DFT results

Formula, Symmetry, Case, Theory, Remark, Result
bilayer model 2 of a-SiO₂ on top of a-InGaZnO₄, -, O atom (bonded to 1 Zn at 1.91 Å and 2 In at 2.10 to 2.23 Å; 2.7 Å from the defect's centre; 1.5 Å into the amorphous InGaZnO4 from the interface) at Cu on Ga's site with added H (charge 0; spin moment 1 μB; 3.6 Å into the amorphous InGaZnO4 from the interface) in a stack, HSE06 hybrid DFT, one small model of the interface; a lower structure may be missing, "q_O (IAO, ground state) -1.04 e"
MoSi₂, I4/mmm, "unsupported 1.19-nm-thick nanosheet with (101) faces, made, 12 atomic layers thick, terminated on each side by Si 0.99 Å above the next Mo plane before relaxation, ordered top-side N adsorption at 7.4×10¹⁴ atoms/cm²", r2SCAN meta-GGA, partly reconstructed from the ideal cut, geometry-optimised interlayer separation (layers 1 and 2 from the top) 1.260 Å; geometry-optimised interlayer separation (layers 2 and 3 from the top) 1.125 Å; geometry-optimised interlayer separation (layers 3 and 4 from the top) 0.736 Å
CHCHCC(O)CH₂CH₂CC* + O* -> CCHCC(O)CH₂CH₂CC* + OH* on Ir (100), -, -, r²SCAN+rVV10//rev-vdW-DF2, not checked against measurements, "energy change of the surface reaction, each species adsorbed on its own 0.42 eV"
ZnTe, F-43m, "vacancy of Zn next to a vacancy of Zn, in its lowest form at each charge", r2SCAN meta-GGA, the pair may not be bound; not checked against measurements, "minimum principal component of the elastic dipole tensor, charge state -4, Fermi level at the valence band maximum (positive for expansion) -8.9 eV; intermediate principal component of the defect elastic dipole in charge state -4, Fermi energy at the valence-band maximum, positive for a defect that expands the host -7.9 eV; largest principal value of the elastic dipole tensor in charge state -4 with the Fermi level at the VBM (positive for lattice expansion) -7.7 eV"
diamond (C), -, "Si_C-v_C complex, total spin moment of 1 μB in the -1 charge state and 0 μB in the -2 charge state", HISS, such values missed their lab check, "vertical transition energy for radiative electron capture, initial charge state -1 3.20 eV; E_opt (vertical), electron photoionization to the conduction band from charge -2 3.66 eV; vertical PL energy, valence band hole captured by the defect at q = -2 2.36 eV; vertical absorption energy for exciting a valence band electron to the defect at charge -1 2.82 eV"
O dangling bond with one Si backbond near the interface of SiO₂ on Si₀.₇₅Ge₀.₂₅(110) pseudomorphic to Si, -, "5.7 Å into the amorphous SiO2 from interface 1, total charge 0, reaction: O-H → bare O + H on a nearby anion", HSE06 + transition-state theory with a kT/h prefactor, one path at one site in one model; not checked against measurements, log10(k_f/s⁻¹) with zero-point energy correction at 125 °C -18.2; log10(k_f/s⁻¹) with zero-point energy correction at 400 °C -5.3
MgZnSe₂, P4̄m2, "Clᵢ, chemically ordered alloy", DD-RSH-CAM, a lower state may be missing; a further charge may be stable; this method missed its lab check, lower limit of the stable charge states -1 e
"Ge_Mg-doped MgZnO₂ (Pmc21) at 6.25% site fraction, 1.3×10²¹ Ge/cm³", -, "ordered alloy phase, periodic dopants in the neutral charge state, undoped r2SCAN lattice vectors, spin-orbit effects omitted", r2SCAN meta-GGA, not checked against measurements; the conduction band edge is ill-defined, conduction band edge shift ΔE_c on doping (lowest split level) -1.407 eV; CB-edge spectral weight in the lowest split level 27 %; doping-induced shift of the second-lowest level of the split conduction band edge 0.441 eV; CB-edge spectral weight in the 2nd-lowest split level 70 %